## PbS$_2$Sn [P2$_1$/c, no. 14]
PBE results
hole effective mass m$_h$* harmonically averaged over directions: 0.257 m₀

## ordered Sr$_{0.5}$Ca$_{0.5}$RuO$_3$ [P4/mmm, no. 123], external pressure of 12 GPa
r2SCAN results
remark: doubtful
near-Fermi-level density of states (DOS, window half-width ≈ 0.2 eV): 0.200 states/eV per atom
largest local spin magnetic moment μ$_{spin}$: 1.048 Bohr magnetons

## Al$_2$Te$_3$ [Cc, no. 9]
r2SCAN results
remark: doubtful
hole effective mass m$_h$* harmonically averaged over directions: 0.525 m₀

## Pd2CuSn [P21/m]
PBEsol results
volumetric mass density: 10.82 g/cm³
average nearest-neighbor distance: 2.656 Å
lattice parameter a: 4.943 Å
lattice constant b: 4.474 Å
unit-cell parameter c: 5.489 Å
conventional unit-cell parameter β: 92.72 °
experiment: Pd2CuSn (cabriite, Pmmm): density 10.7 g/cm³ (calculated from measured cell, X-ray)

## SrMn2As2 [P-3m1], on the lattice of SrMn2P2
PBEsol results
net magnetization: 0.8 μB/atom

## Ga$_2$InN$_3$ [P3m1, no. 156], [11$\bar{2}$0], [0001] shear strain component = +6.75%
PBEsol results
remark: doubtful: the gap is so narrow that the bands may be inverted
hole effective mass m$_h$* harmonically averaged over directions: 0.266 m₀

## MoSTe, nanosheet, uniaxially strained by -1% along a shortest lattice vector
PBEsol results
remark: doubtful
electron effective mass m*: 0.67 m₀

## Ge$_3$Si$_8$Sn [P3m1, no. 156]
MS2 results
remark: doubtful: it includes the strain energy of another functional's geometry
E$_{form}$: 0.1 eV per atom